First-principles data

Within Boltzmann equation in r²SCAN, HfSi2O6 [C2/c] is found to have a fraction of the phonon thermal conductivity carried by interband tunneling at room temperature (r2SCAN BTE) of 2.81 %, a ratio of largest to smallest principal lattice thermal conductivity at room temperature from the phonon Boltzmann equation at the r²SCAN level of 1.60, a r2SCAN BTE phonon thermal conductivity κph in the direction of poorest heat conduction at room temperature of 8.45 W/(m·K), a mean relative spectral width of the phonon modes at room temperature from Boltzmann transport theory at the r²SCAN level of 1.11 % and an avg. lattice thermal conductivity (LTC) at room temperature with the r2SCAN meta-GGA of 10.4 W/(m·K).

Within r2SCAN meta-GGA, the (31-42) surface of ternary skutterudite Ge3Ir2Se3 [R-3] is found to have a surface energy σ of 1.18 J/m2.